First-principles data

When GaVC2 (P3m1) is calculated with PET-OMat-S (machine-learned potential) (remark: without LO-TO splitting), the highest zone-center phonon frequency is 823 cm-1.
We ran HSE06 on an ultrathin sheet of GeGaSbTe4 (remark: doubtful) and found that its ionization energy is 5.30 eV.
We ran rigid-ion Morse (force field) on ordered Mg0.6Zn0.4O (R-3m, no. 166) and found that its bulk modulus is 177 GPa.
We ran PBE on TiZr2VN4 (P4mm, no. 99) and found that its density of states within about 0.2 eV of the Fermi level is 0.572 states/eV per atom, its spin polarisation near the Fermi level is 28.18 % and its largest spin moment on one atom is 1.191 μB.
When YRu3SnSi (P-6m2) (+2.4% biaxial strain in the (0001) plane) is calculated with RPBE, the net magnetic moment is 0.11 μB/atom.
We ran PBEsol on MgSiP2 (Pna21, no. 33) and found that its hole mass (harmonic mean over directions) is 0.441 m_e.
When VTe (Cmcm, no. 63) is calculated with PBEsol, the density is 7.164 g/cm³, the mean distance to the nearest neighbour is 2.757 Å, the lattice constant a is 4.194 Å, the lattice constant b is 7.196 Å, the lattice constant c is 5.485 Å and the mean distance from the Te site to its 6 nearest neighbours is 2.773 Å.
When PbVP2O8 (C2/c, no. 15) is calculated with PBE+U, the formation energy is -2.56 eV/atom.